First-principles data

* zinc-blende AlP in F-43m, interstitial Au: DD-RSH-CAM distance from the Au atom to its nearest neighbour, P (charge +1) 2.40 Å, distance from the Au atom to its nearest neighbour, Al (charge 0) 2.44 Å, distance from the Au atom to its nearest neighbour, Al (charge -1) 2.42 Å
* amorphous indium gallium zinc oxide with an atomic ratio of In:Ga:Zn = 1:4:1, Ga atom (bonded to 4 O; 3.96 Å from the defect) at an O vacancy (charge 0; the missing O was bonded to 2 Ga; nearest metals Ga at 1.7 Å, Ga at 1.7 Å, Zn at 2.7 Å, Ga at 2.9 Å and Zn at 3.1 Å): LAK on r2SCAN geometries (remark: such values missed their lab check; a learned potential made the glass) quadrupole coupling C_Q of ⁷¹Ga 8.6 MHz
* an adatom of Ni on free-standing monolayer arsenene (buckled honeycomb): HSE (remark: such values missed their lab check) transition level above valence band (0/-1) 2.12 eV, transition level below conduction band (0/-1) 0.15 eV, transition level relative to the vacuum level (0/-1) -3.74 eV
* an O vacancy with added H and F near the interface of amorphous SiO2 on amorphous InGaZnO4, 1.6 Å into the amorphous SiO2 from interface 1: HISS (remark: one site in one model; not checked against measurements) binding energy (positive if bound) relative to a free H atom and a free F atom (charge 0 before and after) 7.96 eV